Calculated properties

Calculations on nitrogen substituting for oxygen in amorphous gallium zinc oxide with Ga:Zn = 5:1 (per-site values, averaged) with HSE (remark: a learned potential made the glass; not checked against measurements, and a related check on crystals missed) yield a (+1/-1) level relative to the valence band maximum of 1.87 eV.
With HSE06 (partly with r2SCAN force constants) + T-matrix and Boltzmann transport, we obtain for the point defect Fe_{i} in α-gallium(III) nitride (q = +1, 3 unpaired e⁻, directional avg., excl. free-carrier scattering) (remark: the same calculation in r2SCAN missed its lab check on dopants that give free carriers; the defect's scattering is probably a little low; leaves out scattering by the defect's spin or reorientation) a lattice thermal conductivity at 300 K for a defect concentration of 1 × 10¹⁷ cm⁻³ of 238 W m-1 K-1, a κ_L at 300 K with 1 × 10¹⁸ defects/cm³ of 234 W m-1 K-1, a κ_L at 300 K with 1 × 10¹⁹ defects/cm³ of 203 W m-1 K-1, a 300 K lattice thermal conductivity at a defect density of 1E20 cm-3 of 114 W m-1 K-1 and a κ_ph (T = 300 K, n_def = 1 × 10²¹ cm⁻³) of 42.8 W m-1 K-1.
With PBE0-D3(BJ)//ωB97X-D3(BJ), we obtain for the gas-phase ion-pair formation e⁻ + Cu(Me-amd)2 → Cu(Me-amd)⁺ + Me-amd⁻ + e⁻ (Me-amd: N,N'-dimethylacetamidinato) (remark: not checked against measurements) a thermochemical threshold at 0 K of 8.06 eV.
With rev-vdW-DF2, we obtain for an ordered monolayer of the phosphonic acid C2H7O3P (R-PO(OH)2 → RPO3H* + ½ H2, R = ethyl) on clean aluminum (111) surface (molecular coverage 3.63 nm⁻², 1 per periodic cell) (remark: this kind of calculation missed its lab check) a film thickness from the topmost atom of the uncoated substrate to the topmost atom of the monolayer, ignoring hydrogen of 4.4 Å.
Calculations on F on O's site in amorphous Ga-Zn oxide (Ga:Zn = 1:5) (at an O site originally bonded to Ga at 1.80 Å, Ga at 1.82 Å, Zn at 1.96 Å) with DD-PBE0 (remark: a learned potential made the glass; not checked against measurements; one site in one model; one of its charges may have a lower form; the ion has left its site, so it's more like an interstitial near a neutral vacancy; includes a lasting rearrangement of the glass) yield a (+1/-1) level's depth below the conduction band minimum of -0.18 eV.
Calculations on GaP (F-43m) at a substitutional Be doping level of 3.9×10²⁰ cm⁻³ (Ga-site dopant fraction x = 1.56%) (regularly spaced neutral dopants, constrained to the pristine r2SCAN cell, no SO coupling) with LAK on r2SCAN geometries (remark: not checked against measurements) yield a number of free holes per dopant atom of 1.
With r²SCAN, we obtain for an O atom (bonded to 4 In; 3.26 Å from the defect) at an O vacancy with one H 2.4 Å away (charge -1; as H on metal; the missing O was bonded to 1 In, 1 Ga and 2 Zn; the metals nearest to the vacant site are In at 1.7 Å, In at 1.9 Å, Ga at 2.5 Å, In at 2.5 Å and In at 3.4 Å) in amorphous oxide with a metal composition of In:Ga:Zn = 3:2:1 (remark: not checked against measurements; a learned potential made the glass; it may ionize in a larger cell; metals trap two of the electrons, and in HSE06 such forms are almost never as stable as charge +1; without the cell's charged background, about 0.2 eV higher per unit of positive charge; with the core hole its sign may differ) an initial-state ΔBE(O 1s) vs. the O mean in the defect-free film of -0.14 eV and an initial-state contribution to the O 1s binding energy shift, referenced to the same atom with no defect present of -0.23 eV.
With TASK on r2SCAN geometries, we obtain for Si3Ge (P-4m2) doped with gallium to 1.9×10²⁰ cm⁻³ (0.521% of the silicon sites) (ordered alloy, periodic neutral dopants, 2Si+2Ge neighbor site, undoped r2SCAN lattice parameters, site sym. mm2, w/o SOC) (remark: not checked against measurements; another form is close in energy, and other methods may prefer it) a number of free holes per dopant atom of 1.
With ωB97M-V/SMD//B3LYP-D4 with no outer waters, we obtain for the aqueous conversion of [Ce(CH4N2O)(H2O)7]³⁺ (dodecahedral, doublet, ligand bound by 1 carbonyl O) to [Ce(CH4N2O)(H2O)6]³⁺ (capped trigonal prismatic, doublet, ligand bound by 1 carbonyl O) (balanced by liquid water; ligand, in any protonation state: urea) (remark: not checked against measurements) a Gibbs energy change under standard-state conditions at 25 °C of 9.9 kJ mol⁻¹.
Calculations on the aqueous cleavage of the Ge-O bond of Ge(OH)F2-OSiH3 (a cluster model of SiGe's oxide) by water (3 further explicit waters, in pure water, associative path) with r2SCAN-D4/SMD//B3LYP-D4 (remark: this method missed its lab check; in ωB97M-V/SMD it lies below a neighboring minimum, so is no barrier from that side) yield a free energy at 25 °C of the third activated complex (2 hydrogen transfers) with the separated reactants taken as zero of -7.7 kJ mol⁻¹ and a ΔG_TS4 relative to the sum of the isolated reactants (H transfer, T = 25 °C) of -4.7 kJ mol⁻¹.
With DD-RSH-CAM, we obtain for Cu on Cd's site in Mg3CdTe4 (P-43m) (an ordered alloy) (remark: spin-orbit coupling matters here, and is left out; a charge may not be stable; less sure for a partly filled d or f shell; this method missed its lab check) a (0/-1) level relative to the valence band maximum of 1.57 eV and a (0/-1) level's depth below the conduction band minimum of 1.78 eV.
With RPBE on r2SCAN geometries, we obtain for Au replacing N in Nb4N3 (I4/mmm) (most favorable crystallographically distinct site, rich conditions limited only by the pure elements or spontaneous vacancies, no other intermetallics or compounds included) (remark: not checked against measurements) a dissolution energy of Au from bulk Au (Nb-rich) of 5.29 eV and a dissolution energy of Au from bulk Au (N-rich) of 7.11 eV.